First-principles data

Formula  Space group  Case  Theory  Surface energy σ [J/m2]
AlTiNi2  P6_3/mmc, #194  (10-12) face, without spin polarization  r²SCAN  2.2
Au2Pd9Mg10  I4/mmm, #139  (110) face  r²SCAN  1.1
GaCa  Cmcm, #63  (150) face  r²SCAN+rVV10  0.9
beta-copper(I) azide  -  (001) face  r²SCAN+rVV10  0.2
NaReN2  P63/mmc  (0001) surface  r²SCAN  1.2
Pt4PdMg4  I4/mmm, #139  (001) face  r²SCAN  1.6
BeRaSe2  P2_1/c, #14  (120) face  r²SCAN+rVV10  0.5
Th2N2S  P-3m1, #164  (01-11) face  r²SCAN  0.9